Q: What does PBEsol give for tin replacing tantalum at the 71-degree mixed (1/2)⟨111⟩ dislocation in Ta (Im$\bar{3}$m) (Burgers vector b = 1/2⟨111⟩, ξ = ⟨111⟩, glide on (110), linear defect density of 1 per 8.5 Å)?
A: The distance from Sn to its nearest atom (at the core) is 2.87 Å, the Löwdin charge of Sn (at the core) is -0.36 e, the distance of its best site from the core's centre is 2.4 Å and the excess Voronoi volume of its best site in the clean core is 9.8 %.